## chlorotrimethylsilane on the clean Mo(110) surface, undissociated, 0.89 molecules/nm²
vdW-DF2 results
remark: the same calculation in r2SCAN+rVV10 missed its lab check; at best metastable, as a reacted form is lower in r2SCAN+rVV10
adsorption energy, negative when adsorption is favourable: -0.48 eV

## gaseous Cu(hfac)2(AsH3), hfac: hexafluoroacetylacetonato
PBE0-D3(BJ) results
interatomic distance between the central copper atom and the oxygen atom of the ligand: 1.926 angstrom
interatomic distance between the central copper atom and the arsenic atom of the ligand: 2.951 angstrom
intrinsic atomic orbital charge on the central Cu: 1.30 e
net Bader charge on the Cu center: 1.26 e